alpha-Al₂O₃, C_Al–Ca_Al complex, charge -1, spin 1/2, about C1 symmetry
functional: DD-PBE0 on HSE06 geometries
spin population summed over all Al atoms: 0.03 electrons
spin population summed over all C atoms: 0.71 electrons
spin population summed over all Ca atoms: 0.00 electrons
spin population summed over all O atoms: 0.26 electrons